Computed values

MgBaS2 in Pmmn, orthorhombic was studied in LDA, where its mean electron mass equals 0.46 m_e.

Within PBEsol, VCsCl6 in C2/m, monoclinic (remark: doubtful) is found to have a mean electron mass of 2.00 m_e.